crystal & symmetry & case & method & remark & result \\
\hline
In3Na5O4 & I4/mmm & - & GGA-PBE & - & formation enthalpy -0.92 eV per atom \\
AlInN$_2$ & No. 156 & P3m1-ordered, unlike-pair fraction 50% & r²SCAN & doubtful: it includes the strain energy of another functional's geometry & E$_{rel}$ (reference: P3m1 ordering, 25% unlike pairs) -1.727 meV per atom \\
WTaCN & No. 8 & - & PET-OMAD-S (machine-learned potential) & - & B$_0$ 345 GPa \\
Sn$_2$ZrPb$_3$O$_9$ & No. 123 & - & MACE-MPA-0 (machine-learned potential) & - & volume per atom 14.3 Å3/atom \\